Simulation summary

[PBEsol+SOC] LaCoH6 (R-3m), lanthanum-site barium (Ba_La), 1 out of 4: cell spin magnetic moment = 0.959 μ_B, largest on-site spin moment = 0.293 μ_B, magnitude of the largest atomic orbital magnetic moment = 0.003 μ_B
[HLE16] MgY2HfO6 (P21/c), neutral magnesium vacancy (V_Mg), cell size N_atoms = 40: cell spin magnetic moment = 2 μ_B, largest on-site spin moment = 0.317 μ_B